Simulation summary

At the HSE06+TS (on r2SCAN+rVV10's structures) level, α-SnS (space group Pnma) (scheme: MBD-FI, parts: layers) shows an E_exf (HSE06+TS) of 33.0 meV/Å^2.
At the HSE06+TS (on r2SCAN+D4's structures) level, W26S53 (space group Cm) (scheme: MBD-FI, parts: layers) shows an E_exf (HSE06+TS) of 28.2 meV/Å^2.